{"formula": "WAl2O6", "sg": "P-31m, trigonal", "xc": "r²SCAN", "average volume per atom [Å^3/atom]": 9.3}
{"formula": "PbZn2GeP4", "sg": "I-4, tetragonal", "xc": "DFT-LDA", "formation energy [eV atom⁻¹]": -0.12}
{"formula": "OsNO2F6", "sg": "Cmmm", "case": "at 6 GPa", "xc": "DFT-LDA", "average volume per atom [Å^3/atom]": 10.4}
{"formula": "NbZrHf2N4", "sg": "P4mm, tetragonal", "xc": "HSE", "formation energy [eV atom⁻¹]": -1.61}
{"formula": "SnTa4C2As", "sg": "P-6m2, hexagonal", "xc": "MACE-MPA-0 (machine-learned potential)", "lowest q = 0 optical phonon frequency ν_opt (minus sign if imaginary) [cm-1]": 52.54}
{"formula": "Cd2BeSe3", "sg": "P3m1, trigonal", "xc": "r2SCAN+D3(BJ)-ATM", "mh* (harmonic average over directions) [m0]": 0.357}
{"formula": "Ga2In2Ba", "sg": "I4/mmm, tetragonal", "case": "(110) biaxial strain, ε = +3.6%", "xc": "HSE", "lowest q = 0 optical phonon frequency ν_opt (minus sign if imaginary) [cm-1]": 38.47}
{"formula": "Al2In2P3Sb", "sg": "Cm, monoclinic", "case": "cell parameters taken from In2Al2As3Sb", "xc": "SevenNet-l3i5 (machine-learned potential)", "lowest q = 0 optical phonon frequency ν_opt (minus sign if imaginary) [cm-1]": 67.01}